r2SCAN+D3(BJ) gives PtNb2S4Se2 in C2/m (-2.4% biaxial strain in the (010) plane) a longest S bond length in the first coordination shell of 2.571 angstrom and an out-of-plane strain ε_⊥ for the (010) orientation of 0.684 %.